DFT results

Nb3V2Tl (Cmmm, no. 65)
functional: optB88-vdW
remark: doubtful: it includes the strain energy of another functional's geometry
V5Tl–Nb5Tl mixing energy (Cmmm endmembers as reference): 66.69 meV atom⁻¹